Simulation summary

OPt<sub>2</sub>STe<sub>2</sub> (space group Cm) by r²SCAN+rVV10 => electronic DOS in a window of about ±0.4 eV centered on the Fermi energy 0.254 states/eV per atom, maximum zone-centre phonon frequency ω<sub>max</sub> of the modelled cell 324.9 cm⁻¹
MnO<sub>2</sub>Zn (space group P-4m2) by vdW-DF-cx => electronic DOS in a window of about ±0.4 eV centered on the Fermi energy 0.176 states/eV per atom, spin polarization P close to the Fermi level 91.30 %, maximum zone-centre phonon frequency ω<sub>max</sub> of the modelled cell 514.6 cm⁻¹, highest spin moment of any atom 4.503 μ_B
TaNbPt2Pd8 (space group C2/m) by HSE => electronic DOS in a window of about ±0.4 eV centered on the Fermi energy 0.418 states/eV per atom
GePbSe<sub>8</sub>Sn<sub>2</sub> (space group P2/m), +4.5% shear, axes [100] and [010] by LDA => electronic DOS in a window of about ±0.4 eV centered on the Fermi energy 0.560 states/eV per atom
Ba<sub>6</sub>Ca<sub>2</sub>SrZn<sub>3</sub> (space group Cmm2), (001)-plane biaxial strain: +3%, cell clamped out of plane by r²SCAN+rVV10 => electronic DOS in a window of about ±0.4 eV centered on the Fermi energy 1.141 states/eV per atom, total energy per atom referenced to zero strain 8.586 meV atom⁻¹, average in-plane normal stress (+ tensile, − compressive) 1.004 GPa
Ru<sub>3</sub>Sc<sub>2</sub>Sn (space group C2/m) by GGA-PBEsol => electronic DOS in a window of about ±0.4 eV centered on the Fermi energy 0.790 states/eV per atom
CN<sub>5</sub>Ta<sub>6</sub> (space group P-31m) by SCAN+rVV10 => electronic DOS in a window of about ±0.4 eV centered on the Fermi energy 0.251 states/eV per atom
CGe<sub>2</sub>LaW<sub>2</sub> (space group P4/mmm) by HISS+SOC => electronic DOS in a window of about ±0.4 eV centered on the Fermi energy 0.262 states/eV per atom
HfN<sub>6</sub>Ti<sub>4</sub>V (space group P4/mmm) by mBEEF => electronic DOS in a window of about ±0.4 eV centered on the Fermi energy 0.509 states/eV per atom
Cd4Sn2SeTe5 (space group P3m1) by GGA-PBEsol => electronic DOS in a window of about ±0.4 eV centered on the Fermi energy 0.207 states/eV per atom
AuCFeMn (space group P2/m) by HSE => electronic DOS in a window of about ±0.4 eV centered on the Fermi energy 0.335 states/eV per atom, spin polarization P close to the Fermi level -3.25 %, highest spin moment of any atom 3.500 μ_B
Hf<sub>2</sub>N<sub>3</sub>Ta (space group C2/m) by LDA (VWN) => electronic DOS in a window of about ±0.4 eV centered on the Fermi energy 0.326 states/eV per atom